Computed values

beta-trisilicon tetranitride, N interstitial (Nᵢ), charge 0, C1 but nearly Cs symmetry, local vibrational mode: the 2nd highest of 2, an asymmetric Si-N-Si stretch, in a phonon gap
functional: HSE06 at r2SCAN's lattice
remark: its lab check passed, but had no case like this
harmonic wavenumber: 833 cm-1

AlN(10-10), with one NH2 on each top Al and one H on each top N, band of the symmetric N-H stretch of weakly hydrogen-bonded NH2 bonded to Al and Hf (one mode per cell) at the reacting site after the step N-H* + Hf(NEtMe)4 → N-Hf(NEtMe)3* + HNEtMe, 0.9 nm² cell
functional: DFT-PBEsol
remark: the product may have lower forms
mean length of the stretching bonds: 1.034 Å

W(C₂H₄)Cl₄* → WCl₄* + C₂H₄* on W(110)
functional: RPBE//rev-vdW-DF2
activation barrier from the adsorbed reactant: 0.53 eV

freestanding (100)-oriented Hf₀.₅Zr₀.₅O₂ thin film 6 cation layers thick, cut from the ferroelectric orthorhombic Pca2_1 phase, polar axis c, Hf and Zr in alternate planes, 1×2 cell, bare, doped with 2 La for Hf and 1 O vacancy per 51 Å² cell, dopants in the second cation layer at the face with the lower vacuum level before doping
functional: one-shot HSE06 on r2SCAN+rVV10 orbitals and geometries
remark: the same calculation in r2SCAN+rVV10 missed its lab check; the doped film is only metastable with the dopants in the middle
segregation energy from the film's middle (negative if favorable): -0.123 eV per La

3C-carborundum (F4̄3m, cubic), As interstitial (Asᵢ), BTE-RTA, T = 300 K, q = +5, n_def = 1e20 cm⁻³, carrier-phonon scattering not included
functional: PBEsol (partly with r2SCAN force constants) + T-matrix and Boltzmann transport
remark: the same calculation in r2SCAN missed its lab check on dopants that give free carriers; the defect's scattering is probably a little low; may not be converged in the phonon mesh
phonon frequency (below which 50% of the heat is carried): 1.8 THz
phonon mean free path (below which 50% of the heat is carried): 3000 nm

polar orthorhombic ZrO₂(001) thin film (space group Pca2_1) with nickel-terminated NiSi₂(001) top and bottom electrodes shorted together, 8 cation layers thick, fluorite-type NiSi₂ strained to match the film, abrupt interfaces, single domain, polarization relative to cubic fluorite
functional: r2SCAN+rVV10
remark: not checked against measurements; the electrode is strained by up to 5.8%
out-of-plane zero-field polarization of the structure in the film's middle (counted from cubic fluorite): 59.6 μC/cm²
electric displacement field in the film's middle: 60.0 μC/cm²
out-of-plane strain in the film's middle (relative to the bulk at the same in-plane lattice): -0.3 %

the aqueous cleavage of the Sn-O bond of Sn(OH)2F-OSn(OH)3 (a cluster model of SnO2) by HF, 3 further explicit waters, etchant at 1 mol/L, a path on which the metal first binds the new group
functional: ωB97M-V/SMD//B3LYP-D4
remark: this method missed its lab check; includes the metal's uptake of water; the metal may hold too few waters; forms with a further bridge, which can be much lower, were left out
Gibbs energy of the reactant complex relative to the separated reactants (25 °C): -85.9 kJ/mol
Gibbs energy of the first transition state relative to the separated reactants (Sn-F forms and 2 H transfers, 25 °C): -69.1 kJ/mol
Gibbs energy of the intermediate relative to the separated reactants (with the bond whole and a new group other than water on the metal, 25 °C): -117.0 kJ/mol
Gibbs energy of the product complex relative to the separated reactants (25 °C): -104.0 kJ/mol

gas-phase reaction La(dmae)3 → La(dmae)2 + dmae, dmae: 2-dimethylaminoethoxo
functional: a collision-limit estimate on ωB97M-V//PBE0-D3(BJ)
remark: not checked against measurements; the functionals disagree widely
log10 of an upper bound on the high-pressure rate constant in s⁻¹ (200 °C): -37.6
log10 of an upper bound on the high-pressure rate constant in s⁻¹ (300 °C): -27.4
log10 of an upper bound on the high-pressure rate constant in s⁻¹ (400 °C): -20.2

elementary step CH₃OH* + iPr-amd* → CH₃O* + HiPr-amd* over Co(0001), HiPr-amd: N,N'-diisopropylacetamidine, iPr-amd: N,N'-diisopropylacetamidinate
functional: r2SCAN+rVV10//rev-vdW-DF2
remark: not checked against measurements
reaction energy (each species adsorbed separately): -0.38 eV

amorphous SiO2 with 4.1 OH per nm², band of the antisymmetric deformation of CH3 bonded to N (4 modes per cell) at the reacting site after the step O-H* + SiMe3(NMe2) → O-SiMe2(NMe2)* + CH4, 1.5 nm² cell
functional: DFT-PBEsol
remark: not checked against measurements; one small patch, and a learned potential made the glass; the product may have lower forms
infrared intensity (per cell, field normal to the surface): 17 km/mol

dissociation of MoSF₃ into MoF₃ and S in the gas phase
functional: r2SCAN-D4//ωB97X-D3(BJ)
remark: not checked against measurements
bond dissociation energy at 0 K: 4.21 eV

CH₃CH(CH₃)CH₃ adsorbate on Ru(101̄5)
functional: optB88-vdW//rev-vdW-DF2
remark: the same calculation in rev-vdW-DF2 missed its lab check
adsorption energy (negative if bound): -0.76 eV
formation energy (against CH4(g) and H2(g)): 1.14 eV